HSE06 gives the (010) surface of orthorhombic ScWO4 (Cmmm) (t_film = 10.4 Å) (remark: doubtful: it includes the strain energy of another functional's geometry) a specific surface energy of 0.80 J/m^2.

r2SCAN predicts that the (010) surface of Sr2ZnGa2 (C2/m) (4.7 Å film) has a specific surface energy of 0.68 J/m^2.

sX-LDA gives the (100) surface of tetragonal Ba2Sr2P2O (I4/mmm) (t_film = 9.6 Å) (remark: doubtful: it includes the strain energy of another functional's geometry) a specific surface energy of 0.76 J/m^2.

MEAM (force field) gives the (110) surface of tetragonal Pt4Cu (I4/m) (t_film = 4.3 Å) a specific surface energy of 2.38 J/m^2.

HSE06 predicts that the (001) surface of orthorhombic YInO3 (t_film = 8.2 Å) has a specific surface energy of 1.32 J/m^2.

optB86b-vdW predicts that the (0001) surface of hexagonal TaZn3 (P63/mmc) (t_film = 11.1 Å) (remark: doubtful: it includes the strain energy of another functional's geometry) has a specific surface energy of 2.00 J/m^2.

r2SCAN predicts that the (001) surface of ZrNiSi2 (Cmcm) (7.6 Å film) has a specific surface energy of 1.59 J/m^2.

vdW-DF gives the (100) surface of tetragonal WRhPtNi (I-4m2) (t_film = 5.7 Å) (remark: doubtful: it includes the strain energy of another functional's geometry) a specific surface energy of 2.56 J/m^2.

r2SCAN+SOC predicts that the (110) surface of tetragonal Ta2Mo (I4/mmm) (t_film = 4.5 Å) (remark: doubtful: it includes the strain energy of another functional's geometry) has a specific surface energy of 2.80 J/m^2.

PBEsol predicts that the (110) surface of cubic NaBaHgBi (F-43m) (t_film = 14.1 Å) has a specific surface energy of 0.42 J/m^2.

r2SCAN+SOC predicts that the (010) surface of orthorhombic TiWB2 (Pmc21) (t_film = 13.4 Å) has a specific surface energy of 4.12 J/m^2.

HSE06 gives the (100) surface of orthorhombic BeCdSe2 (Pna21) (t_film = 10.1 Å) a specific surface energy of 0.34 J/m^2.

PBEsol gives the (110) surface of tetragonal HfZr2Ag (P4/mmm) (t_film = 11.1 Å) a specific surface energy of 1.84 J/m^2.

MS1 gives the (100) surface of TiMoN (P4/nmm) (7.6 Å film) (remark: doubtful: it includes the strain energy of another functional's geometry) a specific surface energy of 2.80 J/m^2.

HISS gives the (10-10) surface of hexagonal ScS (P63/mmc) (t_film = 9.2 Å) (remark: doubtful: it includes the strain energy of another functional's geometry) a specific surface energy of 0.94 J/m^2.

r2SCAN predicts that the (11-20) surface of Ca3SeC3 (P-6m2) (10.1 Å film) has a specific surface energy of 0.95 J/m^2.